DFT results

We ran DFT (PBEsol) on K4AuCl3 (Pm-3m) and found that its theoretical smallest direct gap is 4.057 eV.